Calculated properties

r2SCAN+rVV10 with HSE06 band edges run on Fm-3m NaF(100) on F-43m ErNiSb(110), fit 2 (remark: 4f levels left out) finished: valence offset (film less substrate) = -6.85 eV, conduction offset (film less substrate) = 1.58 eV
r2SCAN+rVV10 with HSE06 band edges run on cubic PbF2 (110)/monoclinic BiSe2 (100) finished: valence offset (film less substrate) = -2.41 eV, conduction offset (film less substrate) = 2.07 eV
r2SCAN+rVV10 with HSE06 band edges run on cubic ZnSe (110)/orthorhombic CaSnO3 (100), fit 2 finished: valence offset (film less substrate) = 2.79 eV, conduction offset (film less substrate) = 0.927 eV
r2SCAN+rVV10 with HSE06 band edges run on trigonal MgBr2 (0001)/trigonal Ag2BaS2 (0001) finished: valence offset (film less substrate) = -2.71 eV, conduction offset (film less substrate) = 0.762 eV